ordered HfS1.5Se0.5 (Pm), -2.25% biaxial strain in the (100) plane
functional: rVV10
energy relative to the unstrained cell: 11.85 meV/atom
mean in-plane stress, positive in tension: -3.714 GPa

monoclinic As2Se3, +2.25% biaxial strain in the (010) plane
functional: rVV10
energy relative to the unstrained cell: 5.383 meV/atom
mean in-plane stress, positive in tension: 1.385 GPa

ordered Si0.5Ge0.25Sn0.25 (P3m1), -3% biaxial strain in the (10-10) plane
functional: GFN1-xTB (tight binding)
energy relative to the unstrained cell: 19.08 meV/atom
mean in-plane stress, positive in tension: -4.073 GPa

SrCa2F6 (P-31m), +1.6% biaxial strain in the (0001) plane
functional: PET-OMat-S (machine-learned potential)
energy relative to the unstrained cell: 1.923 meV/atom
mean in-plane stress, positive in tension: 1.101 GPa

Fr2RbH3 (I4/mmm), -2% biaxial strain in the (100) plane
functional: PBEsol
energy relative to the unstrained cell: 1.759 meV/atom
mean in-plane stress, positive in tension: -0.486 GPa

MgAu2F8 (C2/m), -3% biaxial strain in the (001) plane
functional: rVV10
energy relative to the unstrained cell: 11.67 meV/atom
mean in-plane stress, positive in tension: -4.762 GPa

Zn5S2Se3 (Imm2), +2.4% uniaxial strain along [010]
functional: Stillinger-Weber (force field)
energy relative to the unstrained cell: 3.207 meV/atom
uniaxial stress, positive in tension: 2.038 GPa

BaScSiF (P4/nmm), -1.5% biaxial strain in the (100) plane
functional: HISS
energy relative to the unstrained cell: 3.388 meV/atom
mean in-plane stress, positive in tension: -1.473 GPa

monoclinic In2Ge2O7, +1.2% shear strain between [100] and [010]
functional: SCAN+rVV10
energy relative to the unstrained cell: 0.100 meV/atom
shear stress: 0.496 GPa

LiC2O2 (C2/m), -1% biaxial strain in the (010) plane
functional: r²SCAN
energy relative to the unstrained cell: 0.752 meV/atom
mean in-plane stress, positive in tension: -1.117 GPa

AlN (Fm-3m), -2% biaxial strain in the (110) plane
functional: r²SCAN+rVV10
energy relative to the unstrained cell: 15.71 meV/atom
mean in-plane stress, positive in tension: -15.87 GPa

Sn3SeS5 (P3m1), +1.5% biaxial strain in the (0001) plane, other dimensions held
functional: PET-MAD-S 1.6+D3(BJ) (machine-learned potential)
energy relative to the unstrained cell: 5.417 meV/atom
mean in-plane stress, positive in tension: 2.395 GPa

ordered Ga0.25Al0.75As0.5P0.25Sb0.25 (Pm), -0.5% biaxial strain in the (001) plane
functional: GFN1-xTB (tight binding)
energy relative to the unstrained cell: 0.458 meV/atom
mean in-plane stress, positive in tension: -0.652 GPa

K2PbSTe (P2_1/m), +3.6% shear strain between [100] and [010]
functional: r²SCAN
energy relative to the unstrained cell: 0.514 meV/atom
shear stress: 0.117 GPa

SiO2 (Ibam), -3.6% biaxial strain in the (010) plane, other dimensions held
functional: rigid-ion Morse (force field)
energy relative to the unstrained cell: 18.93 meV/atom
mean in-plane stress, positive in tension: -7.735 GPa

chalcopyrite AgAlS2, +2% uniaxial strain along [001]
functional: PBEsol
energy relative to the unstrained cell: 0.962 meV/atom
uniaxial stress, positive in tension: 0.765 GPa

CN (Pnnm), -0.5% biaxial strain in the (010) plane
functional: r²SCAN
energy relative to the unstrained cell: 1.104 meV/atom
mean in-plane stress, positive in tension: -5.259 GPa

Ta3Sn (Pm-3n), -1% uniaxial strain along [111]
functional: r²SCAN-L
remark: doubtful: the k-mesh, or the interpolation on it, may be too coarse
energy relative to the unstrained cell: -0.152 meV/atom
uniaxial stress, positive in tension: 0.212 GPa

ordered Hg0.5Cd0.5C2N2S2 (I-4), -1.5% uniaxial strain along [100]
functional: LDA
energy relative to the unstrained cell: 0.294 meV/atom
uniaxial stress, positive in tension: -0.365 GPa

ordered BaTeSe0.5S0.5 (P1), +1.2% biaxial strain in the (001) plane
functional: PET-OMat-S (machine-learned potential)
energy relative to the unstrained cell: 1.335 meV/atom
mean in-plane stress, positive in tension: 0.487 GPa

CaO2 (C2/c), -3% biaxial strain in the (001) plane
functional: LDA
energy relative to the unstrained cell: 15.04 meV/atom
mean in-plane stress, positive in tension: -7.204 GPa

Mg6TiO8 (Fm-3m), -0.75% uniaxial strain along [001]
functional: PBEsol
energy relative to the unstrained cell: 0.431 meV/atom
uniaxial stress, positive in tension: -1.614 GPa

PtNi5 (P-6m2), +1.5% biaxial strain in the (0001) plane
functional: MEAM (force field)
energy relative to the unstrained cell: 6.464 meV/atom
mean in-plane stress, positive in tension: 5.579 GPa

Ga5AlP2As4 (R3), +3.6% uniaxial strain along [1-100], other dimensions held
functional: GAM
energy relative to the unstrained cell: 10.45 meV/atom
uniaxial stress, positive in tension: 4.038 GPa

AgInTe2O8 (C2/m), +1.5% biaxial strain in the (001) plane
functional: PBEsol
remark: doubtful: it relaxed to a cell whose proportions differ from the given one's by over 8%
energy relative to the unstrained cell: 1.573 meV/atom
mean in-plane stress, positive in tension: 1.054 GPa

Hg3SSe2 (P3m1), -2.4% uniaxial strain along [11-20], other dimensions held
functional: LDA
energy relative to the unstrained cell: 3.803 meV/atom
uniaxial stress, positive in tension: -1.920 GPa

nine-layer rhombohedral BaRuO3, -1.2% uniaxial strain along [11-20]
functional: PBEsol
energy relative to the unstrained cell: 0.903 meV/atom
uniaxial stress, positive in tension: -1.803 GPa

C (Fd-3m), -1.2% uniaxial strain along [111]
functional: AIREBO (force field)
energy relative to the unstrained cell: 3.813 meV/atom
uniaxial stress, positive in tension: -18.41 GPa

NiCuAl (Cmcm), +1.2% biaxial strain in the (010) plane
functional: PET-OMat-S (machine-learned potential)
energy relative to the unstrained cell: 2.817 meV/atom
mean in-plane stress, positive in tension: 3.076 GPa

ordered KCuSe0.25S0.75 (Imm2), +2.4% biaxial strain in the (010) plane, other dimensions held
functional: PET-OMAD-S+D3(BJ) (machine-learned potential)
energy relative to the unstrained cell: 12.28 meV/atom
mean in-plane stress, positive in tension: 3.775 GPa

Pb2Sn2Se2STe (Cm), +3% biaxial strain in the (001) plane
functional: PET-OMat-S (machine-learned potential)
energy relative to the unstrained cell: 7.773 meV/atom
mean in-plane stress, positive in tension: 1.334 GPa

Pb6S3SeTe2 (C2/m), +5.4% shear strain between [010] and [100]
functional: PET-OMat-S (machine-learned potential)
energy relative to the unstrained cell: 11.18 meV/atom
shear stress: 2.222 GPa